DFT results

According to PBE0-D3(BJ)//ωB97X-D3(BJ), the gas-phase ion-pair formation e⁻ + Ta(allyl)Cl4 → TaCl4⁻ + allyl⁺ + e⁻ (remark: not checked against measurements; a ground state's spin is unsure) has a thermochemical threshold energy at 0 K of 8.24 eV.

At the CCSD(T)//ωB97X-D3(BJ) level, the gas-phase dissociative electron attachment e⁻ + AlH(nPr) → AlH + nPr⁻ (remark: not checked against measurements) shows a thermochemical threshold energy at 0 K of 1.74 eV.

According to B2GP-PLYP-D3(BJ)//ωB97X-D3(BJ), the gas-phase dissociative electron attachment e⁻ + Si(iBu)F2 → SiF2 + iBu⁻ (remark: not checked against measurements) has a thermochemical threshold energy at 0 K of 1.68 eV.

According to ωB97M-V//ωB97X-D3(BJ), the gas-phase ion-pair formation e⁻ + AlF3(OMe2) → AlF3⁻ + Me2O⁺ + e⁻ (remark: not checked against measurements) has a thermochemical threshold energy at 0 K of 10.42 eV.

According to PBE0-D3(BJ)//ωB97X-D3(BJ), gas-phase dissociative attachment (e + Ga(SH)3 → SH⁻ + Ga(SH)2) (remark: not checked against measurements) has a thermochemical threshold energy at 0 K of 1.21 eV.

According to PBE0-D3(BJ)//ωB97X-D3(BJ), the gas-phase ion-pair dissociation e⁻ + SiHFClBr → SiHClBr⁺ + F⁻ + e⁻ (remark: not checked against measurements) has a thermochemical threshold energy at 0 K of 10.88 eV.

According to ωB97M-V//ωB97X-D3(BJ), the gas-phase ion-pair formation e⁻ + GaMe(dmae) → Ga(dmae)⁺ + CH3⁻ + e⁻ (dmae: 2-dimethylaminoethoxo) (remark: not checked against measurements) has a thermochemical threshold energy at 0 K of 8.57 eV.

At the B2GP-PLYP-D3(BJ)//ωB97X-D3(BJ) level, the gas-phase ion-pair formation e⁻ + IrCp(CO)(PF3) → Ir(CO)(PF3)⁺ + Cp⁻ + e⁻ (remark: not checked against measurements) shows a thermochemical threshold energy at 0 K of 10.89 eV.

According to r²SCAN-D4//ωB97X-D3(BJ), the gas-phase dissociative ionization e⁻ + Ge(NCO)4 → Ge(NCO)3⁺ + NCO + 2 e⁻ (remark: not checked against measurements) has a thermochemical threshold energy at 0 K of 12.08 eV.

At the PBE0-D3(BJ)//ωB97X-D3(BJ) level, the gas-phase electron-impact dissociative ionization e + WO2(NH2) → WO2⁺ + NH2 + 2e (remark: not checked against measurements) shows a thermochemical threshold energy at 0 K of 13.37 eV.

According to CCSD(T)//ωB97X-D3(BJ), the gas-phase ion-pair dissociation e⁻ + GaFI2 → GaFI⁺ + I⁻ + e⁻ (remark: not checked against measurements) has a thermochemical threshold energy at 0 K of 7.97 eV.

According to B2GP-PLYP-D3(BJ)//ωB97X-D3(BJ), the gas-phase dissociative electron attachment e⁻ + RhCp(CO)(N2) → Rh(CO)(N2) + Cp⁻ (remark: not checked against measurements) has a thermochemical threshold energy at 0 K of 1.64 eV.

At the ωB97M-V//ωB97X-D3(BJ) level, the gas-phase dissociative ionization e⁻ + acac → CH3C(O)CHCO + CH3⁺ + 2 e⁻ (parent molecule: the neutral radical of the acetylacetonato ligand) (remark: not checked against measurements) shows a thermochemical threshold energy at 0 K of 10.96 eV.

According to B2GP-PLYP-D3(BJ)//ωB97X-D3(BJ), the gas-phase dissociative ionization e⁻ + RuCpCl(CO) → RuCpCl + CO⁺ + 2 e⁻ (remark: not checked against measurements) has a thermochemical threshold energy at 0 K of 15.66 eV.

At the PBE0-D3(BJ)//ωB97X-D3(BJ) level, the CBr + Br⁻ channel of DEA to gaseous CBr2 (remark: not checked against measurements) shows a thermochemical threshold energy at 0 K of -0.51 eV.

According to B2GP-PLYP-D3(BJ)//ωB97X-D3(BJ), the gas-phase DI channel e⁻ + ZrH3Cl → 2e⁻ + ZrH2Cl⁺ + H (remark: not checked against measurements) has a thermochemical threshold energy at 0 K of 10.46 eV.